Calculated properties

When a two-dimensional crystal of PbI2 is calculated with DFT-PBE, the directional harmonic mean hole mass ⟨1/m_h*⟩⁻¹ is 1.312 m₀ and the in-plane ⟨Y_2D⟩ is 13.35 N/m.
We ran DFT (LDA) on Na2ZnSe2 in Ibam and found that its directional harmonic mean hole mass ⟨1/m_h*⟩⁻¹ is 0.478 m₀.